| compound | symmetry | case | method | calculated bandgap energy [eV] |
|---|---|---|---|---|
| In2AlGaP2As2 | P2 | - | HSE06 | 1.60 |
| CuPTe3 | Cmc21 | on the lattice of CuAsTe3 | HSE06 | 0.00 |
| ReWZr2S8 | P3m1 | - | MS2 | 0.00 |
| lead tetragermanate | C2 | uniaxial strain ∥ [100]: +3.6%, transverse dimensions constant | GW (G0W0@r²SCAN) | 5.31 |